Calculated properties

diamond (C), Mg_{C}-Sn_{C} associate, charge -2, atom: C with 2 C at 1.42 Å, 1 Mg at 1.81 Å and 1 Sn at 2.04 Å, 1.7 Å from the defect
functional: HSE06 ΔSCF on r2SCAN geometries
remark: such values missed their lab check; one k-point can split like atoms by about 0.3 eV
core-level C 1s binding-energy shift (relative to the perfect crystal): -7.06 eV

h-BN (P63/mmc), O on N's site next to a vacancy of B, at the measured lattice, charge 0, spin 1, about C2v symmetry, nucleus: B with 3 N at 1.44 to 1.45 Å, 3.7 Å from the atom with the most spin, mean of 2 alike, the higher in isotropic coupling's size of 2 such
functional: PBEsol on HSE06 geometries
isotropic ¹¹B hyperfine coupling a: 4.84 MHz
axial ¹¹B hyperfine coupling b (A∥ = a + 2b): 0.85 MHz
quadrupole coupling eQVzz/h of ¹¹B: 3.42 MHz
net spin on the atom (in its Voronoi cell): 0.009 electrons

non-crystalline In–Ga–Zn oxide with [In]:[Ga]:[Zn] = 5:1:6, O atom (of a hydroxyl; neighbours In at 2.06 Å (which has 6 O), In at 2.42 Å (5 O); H at 0.983 Å; 0.98 Å from the defect) at interstitial H (charge +1; as a hydroxyl; nearest metals Ga at 2.4 Å, In at 2.6 Å, Zn at 2.9 Å, In at 3.1 Å and In at 3.2 Å)
functional: r2SCAN ΔSCF
remark: a learned potential made the glass; without the cell's charged background, about 0.2 eV higher per unit of positive charge
core-level O 1s binding-energy shift (relative to its element's mean in the defect-free film): 0.91 eV

bare iridium (111) substrate, band of the skeletal bend at N bonded to two C, Hf and Ir (mixed with the skeletal bend at Hf bonded to three Ir and three N; the lower in wavenumber of 2 such; 2 modes per cell) at the reacting site after the step Hf(NMe2)4 → Hf(NMe2)3* + NMe2*, 1.0 nm² supercell
functional: rev-vdW-DF2
remark: such values missed their lab check in r2SCAN+rVV10; the product may have lower forms
harmonic wavenumber (intensity-weighted mean): 429 cm-1